Simulation summary

Crystal & Space group & System & Functional & Result \\
\hline
ordered In0.8Ga0.2N & P42/mnm, tetragonal & - & r2SCAN+rVV10 & magnetic moment 0.00 μB per atom \\
ScSeTe3Y & P-1, triclinic & - & HSE06 & calculated smallest direct band-gap energy E_g,dir 0.78 eV \\
CsAu3 & R-3m & - & rev-vdW-DF2 & magnetic moment 0.00 μB per atom \\
(010) CoFeGdNi3 surface & Amm2, orthorhombic & - & r²SCAN & surface energy per unit area 2.01 J/m2 \\
NbRe2Ta2 & I4/mmm, tetragonal & spin-orbit: if heavy & the Boltzmann equation for a metal (r2SCAN, scaled by Ziman's formula, with PBEsol's spin-orbit correction) & ρ_ph(77 K) from Ziman's formula (r2SCAN, with any SOC correction) 0.62 uOhm cm \\
CaGe4Sc3Te4 & P4mm, tetragonal & - & r2SCAN+rVV10 & calculated E_gap 0.00 eV \\
ScHf2ZrN4 & P4/mmm & - & r²SCAN & ρ 9.82 g/cm^3; E_hull (compound itself excluded from the hull) 29 meV/atom; cohesive energy of the solid 7.24 eV per atom; total density of states (TDOS) at E_F 0.25 per eV per atom \\
K3O10ScSrTi3 & Pm, monoclinic & - & r²SCAN & formation energy per atom -3.03 eV per atom \\
Al2CrTi2O8 & Pc & - & r2SCAN+U with the gap of HSE06, with independent particles & optical constant k of the film at 193 nm 0.84; thin-film refractive index (n) at λ = 193 nm 2.29 \\
AlCaN3Ti & P21, monoclinic & - & HSE06 & V/N 13.0 A^3/atom \\
Ga2GeN4Zn & Pmn21, orthorhombic & temperature: 300 & Boltzmann equation in r2SCAN & isotropic average of the lattice thermal conductivity tensor at 300 K (Boltzmann transport, r2SCAN meta-GGA) 92.58 W/(m·K); lattice thermal conductivity along the least conductive direction at 300 K (r2SCAN) 90.3 W/(m·K); anisotropy factor κ_lat(max)/κ_lat(min) at T = 300 K from the BTE with the r2SCAN meta-GGA 1.07; r2SCAN Boltzmann-equation mean phonon linewidth relative to frequency at 300 K 0.45 %; relative coherence contribution to the lattice thermal conductivity at 300 K (BTE, r2SCAN) 0.25 % \\
zinc-blende Sn0.5Ge0.5 & - & - & r2SCAN+rVV10 & elastic shear modulus 36 GPa; modulus of elasticity 90 GPa \\
B12LiMg3Ti2 & P6mm, hexagonal & compare: mixture & LDA against the same mixture relaxed again & LDA energy relative to the mixture of competing phases 48 meV/atom \\
S3Sc2 & C2/m, monoclinic & temperature: 300 & HSE06 & lattice part of the thermal conductivity parallel to c at 300 K (Boltzmann transport theory, HSE06 hybrid DFT) 4.49 W/(m·K) \\
BaGaO6SbSr & F-43m, cubic & - & a learned potential, harmonic, on a structure that the potential relaxed and DFT didn't & minimum optical mode frequency at Γ from a machine-learning force field (MLFF, imaginary modes negative) 20 cm-1; highest zone-centre mode wavenumber from an ML force field neglecting LO/TO splitting 805 cm-1; MLIP-predicted frequency of the softest cell-doubling mode (negative for an unstable mode) 88 cm-1; largest imaginary phonon frequency from a machine-learning potential (given as negative, 0 if none) 0 cm-1; MLIP maximum phonon frequency 805 cm-1; mean phonon frequency ⟨ω⟩ (MLIP) 319 cm-1 \\
AlBO3 & Cc & - & a fit to the RPA's screening (on r2SCAN's bands) & range-separation parameter of the model dielectric function 1.44 Å⁻¹ \\